| Crystal | Space group | Case | Method | Remark | Result |
|---|---|---|---|---|---|
| RbYAl8 | C2/m | - | LDA | - | shortest Rb–neighbor distance in the first coordination shell 3.377 Å; longest Rb bond length in the first coordination shell 4.350 Å |
| RbNaH2O2 | Pm, no. 6 | - | PBE | - | shortest Rb–neighbor distance in the first coordination shell 2.963 Å |
| KRbY2Cd2As4 | Cm, no. 8 | - | PBEsol | - | shortest Rb–neighbor distance in the first coordination shell 3.357 Å; longest Rb bond length in the first coordination shell 4.255 Å |
| RbGeBrI2 | Cm, no. 8 | +2.4% uniaxial strain along [001] | PBEsol | doubtful | shortest Rb–neighbor distance in the first coordination shell 3.716 Å |